r2SCAN run on WCo3 (R-3m) finished: net magnetic moment = 0.4 μB per atom
PBEsol run on TiAl7 (Fm-3m), (001)-plane biaxial strain: +2% finished: density of states within about 0.2 eV of the Fermi level = 0.655 states/eV per atom, energy relative to the unstrained cell = 5.748 meV/atom, mean in-plane stress, positive in tension = 2.772 GPa